Calculated properties

Crystal, Space group, Theory, Heat of formation [eV per atom], expt.
scheelite-type KIO4, -, "r2SCAN, corrected for spin-orbit coupling", -0.74, formation enthalpy = -467.23 kJ/mol (298 K)
body-centered orthorhombic BeH2, -, RPBE, -0.01, BeH2 (phase not stated): formation enthalpy = -19.05 kJ/mol (298 K)
Be4Si2O7(OH)2, Cmc21, rev-vdW-DF2, -2.59, -
V2CAs, P63/mmc, r²SCAN, -0.62, -
LiCa3OsO6, R-3c, r²SCAN, -2.52, -
stannite Cu2CdSnSe4, I-42m, r2SCAN+D4, -0.44, -
Zr3Al, Pm-3m, r2SCANh, -0.30, -
Ag2In2GeSe6, Cc, BEEF-vdW, -0.37, -
tetragonal scheelite BiVO4, -, optB86b-vdW, -2.12, -
LaNi, Cmcm, r2SCAN0, -0.18, "formation enthalpy = -49.6 kJ/mol (298 K, high temperature calorimetry)"
B2 LuPd, -, SCAN, -1.00, -
ZrSiO4, I41/amd, r2SCAN+rVV10, -3.48, "formation enthalpy = -2023.8 kJ/mol (zircon, 298 K)"
Nb5Si3, I4/mcm, HSE06, -0.82, formation enthalpy = -452.2 kJ/mol
Tl2TeBr6, P4/mnc, "HSE06, corrected for spin-orbit coupling", -0.60, -
fayalite (Fe2SiO4), -, revPBE, -1.53, "formation enthalpy = -1479.3 kJ/mol (fayalite, 298 K)"
BaSm2Ti4O12, Pm, PBE+D3, -3.26, -